Computed values

yttrium scandium aluminum nitride (YSc5AlN7) [R3m], -3% strain along [1-100], no Poisson relaxation / DFT (r2SCAN) / E_strained − E_unstrained 13.83 meV atom⁻¹ / applied uniaxial stress (σ > 0 for tension) -13.35 GPa